According to r2SCAN+D3(BJ)-ATM, tetragonal Pt$_7$AlGe$_2$ (100) (space group I4/mmm) (6.0 Å thick layer) has a workfunction of 5.04 eV. At the DFT-HSE06 level, the (11-20) surface of In3Ga2As4Sb (space group R3m) (8.5 Å film) shows a VBM depth below vacuum of 5.23 eV. According to SevenNet-l3i5 (machine-learned potential), monoclinic SrRuPb$_2$O$_6$ (space group P2$_1$/c) (remark: without LO-TO splitting) has a highest optical phonon frequency at Γ of 590 cm^-1. According to DFT-r2SCAN, tetragonal LaPtInGa$_2$ (100) (space group P4/nmm) (4.4 Å thick layer) has a calculated band gap of 0.00 eV. At the WC level, tetragonal TiNbAu$_8$ (space group P4/m) shows a D(E) averaged from about 0.4 eV below to about 0.4 eV above E$_F$ of 0.767 states/eV per atom, a spin polarization around the Fermi energy of 18.41 % and a maximum site-projected spin moment of 0.415 μ_B. At the AM05 level, trigonal RbNaPb$_2$As$_2$ (11$\bar{2}$0) (space group P3m1) (4.3 Å thick layer) shows a VBM depth below vacuum of 2.44 eV. At the AM05 level, MgSc4Zr (space group P4/mmm) shows a D(E) averaged from about 0.4 eV below to about 0.4 eV above E$_F$ of 1.503 states/eV per atom. According to DFT-PBEsol, trigonal CsRbMgCrH$_6$ (space group P3m1) has a ΔE$_f$ of -0.19 eV atom⁻¹. At the DFT-r2SCAN level, cubic HfPtNiIn (space group F$\bar{4}$3m) shows a lattice parameter a of 6.427 angstrom, a mass density of 13.69 g cm⁻³, an average nearest-neighbor distance ⟨d$_{NN}$⟩ of 2.783 angstrom and a closest atom–atom distance of 2.783 angstrom. According to r2SCAN+SOC, the Sn$_{\mathrm{Bi}}$ defect in rhombohedral Na$_2$Li$_2$CaBi$_2$ (space group R$\bar{3}$m) (1 in every 8 substituted) has an energy of substitution of 1.02 eV. According to DFT-HSE06, Pt substituting for Sn in NiAs-type SnCu (space group P63/mmc) (1 in 16) (remark: doubtful: it includes the strain energy of another functional's geometry) has an energy of substitution of 0.42 eV. At the DFT-r2SCAN level, Sc substituting for Ti in TiIrRhIn (space group I-4m2) (1 in 8) shows a D(E) averaged from about 0.4 eV below to about 0.4 eV above E$_F$ of 0.295 states/eV per atom.